{"compound": "C26H12S8", "space_group": "P-1, No. 2", "system": "pressurized to 2 GPa", "method": "rVV10", "remark": "doubtful", "directionally averaged hole effective mass (harmonic mean) [m_0]": 0.827}
{"compound": "Ga2Al3BN6", "space_group": "R3, No. 146", "method": "SCAN+rVV10", "directionally averaged hole effective mass (harmonic mean) [m_0]": 0.704}
{"compound": "MnC18N5H16O4", "space_group": "P-1, No. 2", "method": "rVV10", "remark": "doubtful", "directionally averaged hole effective mass (harmonic mean) [m_0]": 1.339}
{"compound": "dimorphite (tetraarsenic trisulfide)", "system": "(001) plane strained biaxially by +1%", "method": "r2SCAN+D3(BJ)", "directionally averaged hole effective mass (harmonic mean) [m_0]": 2.434}
{"compound": "orthorhombic zinc tin nitride", "space_group": "Pna21, No. 33", "method": "DFT (r2SCAN)", "directionally averaged hole effective mass (harmonic mean) [m_0]": 0.235}
{"compound": "C8H7BrO2", "space_group": "P-1, No. 2", "method": "r2SCAN+D3(BJ)-ATM", "remark": "doubtful", "directionally averaged hole effective mass (harmonic mean) [m_0]": 3.558}
{"compound": "NaCaPbNbO6", "space_group": "F-43m", "system": "on the lattice of NaSrPbNbO6", "method": "hybrid DFT (HSE06)", "remark": "doubtful", "directionally averaged hole effective mass (harmonic mean) [m_0]": 1.420}
{"compound": "YAuO2", "space_group": "P63/mmc, No. 194", "system": "+1.5% strain applied along the [11-20] axis", "method": "DFT-PBEsol", "remark": "doubtful", "directionally averaged hole effective mass (harmonic mean) [m_0]": 0.766}
{"compound": "C6H2Cl2N2O", "space_group": "P212121, No. 19", "method": "HSE06+D3(BJ)", "remark": "doubtful", "directionally averaged hole effective mass (harmonic mean) [m_0]": 7.458}
{"compound": "SnPt2O6", "space_group": "C2/m, No. 12", "system": "sheared by +1.5% between the [001] and [010] axes", "method": "r2SCAN+D3(BJ)", "remark": "doubtful", "directionally averaged hole effective mass (harmonic mean) [m_0]": 2.307}
{"compound": "gallium orthotantalate (GaTaO4)", "space_group": "Cmmm, No. 65", "method": "TASK", "directionally averaged hole effective mass (harmonic mean) [m_0]": 1.731}
{"compound": "NaLiMgZrSe4", "space_group": "P2/m, No. 10", "system": "-1% strain applied along the [100] axis", "method": "SCAN", "directionally averaged hole effective mass (harmonic mean) [m_0]": 0.477}
{"compound": "YTaN2O", "space_group": "Pmc21, No. 26", "system": "pressurized to 10 GPa", "method": "hybrid DFT (HSE06)", "remark": "doubtful", "directionally averaged hole effective mass (harmonic mean) [m_0]": 1.728}
{"compound": "SrMg2As2O8", "space_group": "P-3, No. 147", "method": "DFT (r2SCAN)", "remark": "doubtful", "directionally averaged hole effective mass (harmonic mean) [m_0]": 7.706}
{"compound": "lanthanum orthotantalate (LaTaO4)", "space_group": "P-4m2, No. 115", "method": "DFT-PBEsol", "directionally averaged hole effective mass (harmonic mean) [m_0]": 6.293}
{"compound": "ilmenite-type zinc metagermanate", "method": "DFT (LDA)", "directionally averaged hole effective mass (harmonic mean) [m_0]": 2.263}
{"compound": "ordered W0.5Mo0.5Se0.75Te1.25", "space_group": "P3m1, No. 156", "system": "(0001) plane strained biaxially by -1.5%", "method": "r2SCAN+rVV10", "remark": "doubtful", "directionally averaged hole effective mass (harmonic mean) [m_0]": 0.750}
{"compound": "Li4HF3", "space_group": "Pm-3m, No. 221", "system": "ε = +1.5% along [111], all other strain components zero", "method": "DFT-PBEsol", "directionally averaged hole effective mass (harmonic mean) [m_0]": 1.962, "ΔE vs. the undeformed cell [meV/atom]": 0.764, "uniaxial stress σ (positive in tension) [GPa]": 2.044}
{"compound": "Pb2BiTaO6", "space_group": "C2/m", "system": "-3% biaxial strain in the (100) plane, other dimensions held", "method": "DFT-PBEsol", "directionally averaged hole effective mass (harmonic mean) [m_0]": 0.463, "half-trace of the in-plane stress tensor (compression negative) [GPa]": -11.48}
{"compound": "CrHfF6", "space_group": "I4/mmm, No. 139", "method": "N12", "remark": "doubtful", "directionally averaged hole effective mass (harmonic mean) [m_0]": 2.650}
{"compound": "PbZnSSe", "space_group": "Cm, No. 8", "method": "DFT-PBEsol", "directionally averaged hole effective mass (harmonic mean) [m_0]": 0.335}
{"compound": "C4H8N10O8", "space_group": "P-1", "method": "r2SCAN+D3(BJ)", "remark": "doubtful", "directionally averaged hole effective mass (harmonic mean) [m_0]": 6.772}
{"compound": "AlBN2", "space_group": "Pmma, No. 51", "method": "DFT (r2SCAN)", "remark": "doubtful", "directionally averaged hole effective mass (harmonic mean) [m_0]": 1.907}
{"compound": "C16H22Br6F2N2Sn", "space_group": "P-1, No. 2", "method": "r2SCAN+D3(BJ)", "remark": "doubtful: two programs disagree under rVV10", "directionally averaged hole effective mass (harmonic mean) [m_0]": 4.516}
{"compound": "BePbN2", "space_group": "I-42d, No. 122", "method": "DFT-PBEsol", "remark": "doubtful: the gap is so narrow that the bands may be inverted", "directionally averaged hole effective mass (harmonic mean) [m_0]": 0.127}
{"compound": "Zn4O3S", "space_group": "I-42m, No. 121", "system": "-1.6% strain applied along the [110] axis", "method": "DFT-PBEsol", "directionally averaged hole effective mass (harmonic mean) [m_0]": 0.381, "ΔE vs. the undeformed cell [meV/atom]": 1.235, "uniaxial stress σ (positive in tension) [GPa]": -1.711}
{"compound": "AgAuCaO2", "space_group": "C2/c, No. 15", "method": "mBJ", "remark": "doubtful", "directionally averaged hole effective mass (harmonic mean) [m_0]": 1.056}
{"compound": "As2SSe2", "space_group": "C2/m, No. 12", "system": "pressurized to 0.5 GPa", "method": "rMS-RPBEl", "directionally averaged hole effective mass (harmonic mean) [m_0]": 0.438, "median energy of optical transitions [eV]": 2.961}
{"compound": "In2GaBNP3", "space_group": "P1, No. 1", "system": "(010) plane strained biaxially by -1%", "method": "DFT (r2SCAN)", "directionally averaged hole effective mass (harmonic mean) [m_0]": 0.185, "ΔE vs. the undeformed cell [meV/atom]": 2.379, "half-trace of the in-plane stress tensor (compression negative) [GPa]": -2.101}
{"compound": "Ba3SrGe2O8", "space_group": "Amm2", "system": "+1.5% shear strain between [100] and [010]", "method": "BEEF-vdW", "remark": "doubtful", "directionally averaged hole effective mass (harmonic mean) [m_0]": 2.318}
{"compound": "Cu2SiSe3", "space_group": "Cmc21, No. 36", "method": "WC", "directionally averaged hole effective mass (harmonic mean) [m_0]": 0.632}
{"compound": "Sb3NbO7", "space_group": "C2221, No. 20", "method": "mBEEF", "directionally averaged hole effective mass (harmonic mean) [m_0]": 0.946}